Simulation summary

Task: estimate the LDA result for CsLi2Br3 in P-4m2.
Answer: bulk modulus K 23 GPa

Q: What does r2SCAN give for Cd3Hg2ZnS6 in P3m1?
A: The bulk modulus K is 61 GPa.

Task: estimate the PET-OMat-S (machine-learned potential) result for HfZrMo2N4 in R3m.
Answer: bulk modulus K 263 GPa

Q: What does r2SCAN give for CsKPb2As2 in P3m1?
A: The bulk modulus K is 23 GPa.

Q: What does SevenNet-l3i5 (machine-learned potential) give for Cr6C5 in C2/m?
A: The bulk modulus K is 271 GPa.

Q: What does PBEsol give for RbBrCl2 in R-3m?
A: The bulk modulus K is 14 GPa.

Task: estimate the PBEsol result for Ni5PbGe in P4/mmm.
Answer: bulk modulus K 171 GPa

Q: What does r2SCAN give for Mg3Cd2ZnS6 in P3m1?
A: The bulk modulus K is 62 GPa.

Task: estimate the MACE-MPA-0 (machine-learned potential) result for post-perovskite CaPtO3.
Answer: bulk modulus K 146 GPa

Task: estimate the PET-OMat-S (machine-learned potential) result for YSc3Sb3Te in Immm (Immm atomic arrangement with 50% mixed pairs).
Answer: bulk modulus K 61 GPa

Task: estimate the r2SCAN result for La2CrAlO6 in P4/mmm (remark: not the ground state).
Answer: bulk modulus K 208 GPa

Q: What does MACE-MPA-0 (machine-learned potential) give for AgNi2AlTe4 in I-42m?
A: The bulk modulus K is 56 GPa.